Crystal & Space group & Theory & Result & expt. \\
\hline
Rb2CeF6 & Cmcm & r2SCAN+U & magnetic moment 0.00 Bohr magnetons per atom & - \\
TmPt4Hg & No. 216 & DFT-PBEsol & density ρ 18.16 g/cm^3; N(EF) 0.34 per eV per atom & - \\
rock-salt ScN & Fm-3m & r2SCAN+rVV10 & density ρ 4.33 g/cm^3; cohesive energy of the solid 6.76 eV/atom & density = 4.21 g/cm³ (cubic, theoretical (fully dense) density), cohesive energy = 6.7 eV per atom (rock-salt) \\
TlIr5Se8 & C2/m & r2SCAN+rVV10 & E_form -0.27 eV/atom & - \\